Calculated properties

Mo self-diffusion along the Σ3 (112)[1-10] symmetric tilt grain boundary in bcc Mo by GGA-PBEsol (remark: the same calculation in r2SCAN missed its lab check) => E_f(V_Mo) 2.69 eV, energy of formation of a Mo self-interstitial 5.25 eV